Calculated properties

At the r2SCAN level, amorphous MoN with one Mo atom replaced by V (mean of the per-site values) (remark: not checked against measurements; a learned potential made the glass; only 2 sites gave a value; sites were chosen for an easy hop of the host's atom) shows a binding energy to a neighboring Mo vacancy (positive = attractive) of -0.05 eV and a relative activation energy for vacancy hopping vs Mo (barrier difference less binding) of -0.28 eV.